{"compound": "I-42m Cu2HgSiTe4(001) on Pm-3m SrTiO3(100)", "method": "r2SCAN+rVV10 with HSE06 band edges", "valence band offset (film relative to the substrate) [eV]": 1.70, "conduction band offset (film relative to the substrate) [eV]": -0.942}
{"compound": "hexagonal Ti(0001)/hexagonal Sc₂O₂S(0001)", "method": "r2SCAN+rVV10", "remark": "this method failed a lab check: work of separation", "work of separation per unit area [J/m2]": 2.06}
{"compound": "SiO₂(101) (P4₁2₁2) covered by orthorhombic ZnGeN₂(010)", "method": "r2SCAN+rVV10 with HSE06 band edges", "conduction band offset (film relative to the substrate) [eV]": -2.74}
{"compound": "Fm-3m ScS(100) on Pm-3m LuMg(100)", "method": "r2SCAN+rVV10", "work of separation per unit area [J/m2]": 2.24, "minimum distance across the interface d_min [Å]": 2.58, "work function difference (film minus the substrate) [eV]": -0.483}
{"compound": "Pm-3m BaSnO3(100) on I4/mmm Ba2SnO4(001), fit 2", "method": "r2SCAN+rVV10", "work of separation per unit area [J/m2]": 0.881, "minimum distance across the interface d_min [Å]": 2.09, "interface dipole [eV]": 2.00}
{"compound": "hexagonal TlInS₂(0001) covered by ε-GaSe(0001)", "method": "r2SCAN+rVV10 with HSE06 band edges", "valence band offset (film relative to the substrate) [eV]": -1.06, "conduction band offset (film relative to the substrate) [eV]": -0.0655}
{"compound": "Fm-3m MgO(100) on I4/mmm Ca4P2O(001)", "method": "r2SCAN+rVV10 with HSE06 band edges", "valence band offset (film relative to the substrate) [eV]": -3.05, "conduction band offset (film relative to the substrate) [eV]": 1.61}
{"compound": "Fm-3m Ir(111) on I4/mmm Pt2Si(101)", "method": "r2SCAN+rVV10", "work of separation per unit area [J/m2]": 3.19, "minimum distance across the interface d_min [Å]": 2.32, "work function difference (film minus the substrate) [eV]": 0.607}
{"compound": "BeZnGe₂As₄", "space_group": "I4̄", "method": "r²SCAN", "net magnetization [μ_B/atom]": 0.00}
{"compound": "F-43m GaP(110) on Pnma Sb2S3(100)", "method": "r2SCAN+rVV10", "work of separation per unit area [J/m2]": 0.354, "minimum distance across the interface d_min [Å]": 2.47, "interface dipole [eV]": 0.733}
{"compound": "RbC₉", "space_group": "Cmme", "method": "r²SCAN", "net magnetization [μ_B/atom]": 0.00}
{"compound": "P4/mmm FePd(001) on Fm-3m MgO(100)", "method": "r2SCAN+rVV10 with HSE06 band edges", "remark": "this method failed a lab check: a barrier's change between two metals on one substrate", "Schottky barrier height for electrons [eV]": 3.72, "Schottky barrier height for holes [eV]": 2.97}
{"compound": "(001)-oriented Mg₆CdZnO₈ surface", "space_group": "P4/mmm", "method": "r²SCAN", "specific surface energy [J/m2]": 0.78}
{"compound": "trigonal Li₂CeP₂(0001) covered by trigonal MgI₂(0001)", "method": "r2SCAN+rVV10 with HSE06 band edges", "valence band offset (film relative to the substrate) [eV]": -2.93, "conduction band offset (film relative to the substrate) [eV]": -0.225}
{"compound": "trigonal CaO₂H₂(0001)/tetragonal Sr₃SiO₅(101)", "method": "r2SCAN+rVV10", "work of separation per unit area [J/m2]": 0.891, "minimum distance across the interface d_min [Å]": 1.34, "interface dipole [eV]": -1.05}
{"compound": "GaAsSb (Sb fraction 0.9375)/InGaAs (In fraction 0.5) interface, pseudomorphic on InP(001)", "method": "HSE06+SOC", "conduction band offset (second layer relative to the first layer) [eV]": -0.807, "valence band offset (first layer relative to the second layer) [eV]": 0.771, "calculated bandgap of the first layer [eV]": 0.688, "calculated bandgap of the second layer [eV]": 0.652}
{"compound": "a-SiO₂ with a La overlayer", "method": "r2SCAN with HSE06 band edges", "remark": "a learned potential made the glass; doubtful", "Schottky barrier height for holes [eV]": 6.01}
{"compound": "In0.3125Ga0.6875As/In0.625Al0.375P on In0.25Al0.75As(001)", "method": "HSE06+SOC", "valence band offset (first layer relative to the second layer) [eV]": 0.643, "calculated bandgap of the first layer [eV]": 0.801}
{"compound": "half-Heusler ZrCoBi(100) covered by B1 LiF(100)", "method": "r2SCAN+rVV10 with HSE06 band edges", "valence band offset (film relative to the substrate) [eV]": -5.90, "conduction band offset (film relative to the substrate) [eV]": 4.66}
{"compound": "R-3m PtCoO2(01-12) on P-3m1 MgO2H2(0001)", "method": "r2SCAN+rVV10", "remark": "this method failed a lab check: work of separation", "work of separation per unit area [J/m2]": 0.483}
{"compound": "HfTa₃Ni₃Al₅", "space_group": "Cm", "method": "r²SCAN", "signed distance to the hull of all other phases (positive above) [meV/atom]": 71, "cohesion energy [eV atom⁻¹]": 5.67, "total DOS at the Fermi energy [per eV per atom]": 0.63}
{"compound": "P63/mmc Hf2S(0001) on Fm-3m SrTe(100), fit 2", "method": "r2SCAN+rVV10", "remark": "this method failed a lab check: work of separation", "work of separation per unit area [J/m2]": 1.13}
{"compound": "tetragonal GeO₂(100) covered by B1 LiF(100)", "method": "r2SCAN+rVV10 with HSE06 band edges", "valence band offset (film relative to the substrate) [eV]": -2.46, "conduction band offset (film relative to the substrate) [eV]": 5.64}
{"compound": "hexagonal AuSn(101̄0)/orthorhombic SrZrO₃(010)", "method": "r2SCAN+rVV10", "remark": "this method failed a lab check: work of separation", "work of separation per unit area [J/m2]": 0.785}